DFT results

tetragonal YScN2 in P4/nmm, tetragonal
functional: PBE
average volume per atom: 13.2 Å^3/atom